{"formula": "β-CoSn3", "xc": "r2SCAN", "bulk modulus K [GPa]": 54}
{"formula": "K2CuMn2(SeH)Se3", "sg": "Aem2", "xc": "r2SCAN", "bulk modulus K [GPa]": 25}
{"formula": "titanium niobium sulfide TiNbS", "sg": "P4/nmm", "xc": "r2SCAN", "bulk modulus K [GPa]": 65}
{"formula": "manganese disilicide", "sg": "I4/mmm", "xc": "r2SCAN", "bulk modulus K [GPa]": 175}
{"formula": "CuMn3O4", "sg": "C2/m", "xc": "r2SCAN+U", "bulk modulus K [GPa]": 115}
{"formula": "palladium hydride Pd4H3", "sg": "Pm-3m", "xc": "r2SCAN", "bulk modulus K [GPa]": 184}
{"formula": "alpha-ZrNI", "sg": "Pmmn", "xc": "r2SCAN+rVV10", "bulk modulus K [GPa]": 42}
{"formula": "titanium osmium oxide TiOs3O8", "sg": "Immm", "xc": "r2SCAN", "bulk modulus K [GPa]": 275}